DFT results

compound, space group, case, method, remark, result, measured
BiAl(BO3)2, R-3, -, DFT (r2SCAN), -, "electronic permittivity 3.91; lowest optical vibration at Γ 120 cm⁻¹; highest vibration at Γ, with the longitudinal shift 1387 cm⁻¹", -
CaNiIn4(150) surface, Cmcm, spin polarisation off, r2SCAN+rVV10, -, surface energy 0.99 J/m², -
Au3In2, P-3m1, -, DFT (r2SCAN), -, density 12.85 g/cm³; energy above competing phases 7 meV/atom; cohesive energy 3.23 eV/atom; states at Fermi level 0.26 per eV per atom, -
ordered In1.5Ga0.5O3, Ia-3, -, a fit to the RPA's screening (on r2SCAN's bands), -, inverse range of the screening 1.41 Å⁻¹, -
Mn2Pd4AlSn(01-12) surface, R-3m, -, DFT (r2SCAN), -, work function 3.86 eV, -
La3Sb2S, Fddd, -, "r2SCAN+rVV10, with independent particles", -, film's extinction coefficient k at 248 nm 1.67; film's refractive index n at 248 nm 2.22, -
MgFeTi4O10, Amm2, -, r2SCAN+U, -, shear modulus 72 GPa; Young's modulus 191 GPa, -
LaIrSi3, I4mm, -, anisotropic Eliashberg theory in r2SCAN, -, superconducting temperature by anisotropic Eliashberg theory in r2SCAN 0.8 K, superconducting temperature 0.9 K
Zr5BSb3, P6_3/mcm, -, DFT (r2SCAN), -, formation energy -0.89 eV per atom, -
Zr2ZnAl3, P6_3/mmc, -, r2SCAN+rVV10, -, bulk modulus 121 GPa, -
ZrCuSn2(102) surface, P4/nmm, -, DFT (r2SCAN), -, work function 4.51 eV, -
Nd2GeO5, P2_1/c, -, hybrid DFT (HSE06), 4f levels left out, calculated band gap 5.69 eV, -
Fe6CoSi, P4/mmm, -, revTPSS, -, density 8.08 g/cm³; states at Fermi level 0.72 per eV per atom, -
Ti3C2Sb, P6_3/mmc, -, DFT (r2SCAN), -, ratio of the second-greatest to the greatest of the three principal plasma energies 1; share of sunlight that a flat surface absorbs 42 %; transmittance of daylight through a film 10 nm thick 36 %; plasmonic quality −ε1/ε2 at 633 nm 0.32; reflectance at 633 nm 56 %; contrast of the reflectance between polarisations at 633 nm 1 points, -
CuNiS2, Cmc2_1, -, "Meep, on r2SCAN+rVV10", -, wire-grid extinction ratio at 365 nm 12.7 dB; wire-grid transmittance at 365 nm 62 %, -
Zr3AlN, Cmcm, -, "phonons alone in r2SCAN, at 300 K", -, mean free path of electrons at 300 K in r2SCAN 5.1 nm, -
CuAl5Te8, P-42m, -, "full matrix elements in PBEsol, on HSE06's bands", -, hole mobility from full matrix elements 53 cm²/(V s), -
Sc5Tc2C7, Cmmm, -, isotropic Eliashberg theory in r2SCAN, -, superconducting temperature by isotropic Eliashberg theory 0.0 K, -
ordered Mg0.5Cd0.5Te, I-42d, -, r2SCAN+rVV10, -, magnetic moment 0.00 μB per atom, -
NaLu2F7, R-3m, -, DFT (r2SCAN), -, shear modulus 38 GPa; Young's modulus 97 GPa, -
Cu3TaTe2Se2, Cmm2, -, Boltzmann equation in r2SCAN, -, "share of the lattice thermal conductivity that is tunnelling between modes at 300 K by the Boltzmann equation in r2SCAN 1.18 %; ratio of the best direction's lattice thermal conductivity to the worst's at 300 K by the Boltzmann equation in r2SCAN 1.10; lattice thermal conductivity in its worst direction at 300 K by the Boltzmann equation in r2SCAN 3.97 W/(m K); mean width of the phonons, as a share of their frequency, in r2SCAN at 300 K 1.6 %; mean lattice thermal conductivity at 300 K by the Boltzmann equation in r2SCAN 4.18 W/(m K)", -
Zr3GaC4, Pm-3m, -, DFT (r2SCAN), -, formation energy -0.30 eV per atom, -
Ni34Tc3O40, I4/mmm, "temperature: 300, mass of: Tc, mass: 186.2", "Boltzmann equation in r2SCAN+U, with Tc's mass set to 186.2", -, "mean width of the phonons, as a share of their frequency, at 300 K by the Boltzmann equation in r2SCAN+U, with one element's mass changed 1.68 %; share of the heat-carrying phonons' scattering that is by four-phonon collisions at 300 K by the Boltzmann equation in r2SCAN+U, with one element's mass changed 4.9 %; free path beyond which half of the heat is carried at 300 K by the Boltzmann equation in r2SCAN+U, with one element's mass changed 282.4 nm", -
Mg2HgSeS2, Cmc2_1, -, a fit to the RPA's screening (on r2SCAN's bands), -, inverse range of the screening 1.18 Å⁻¹, -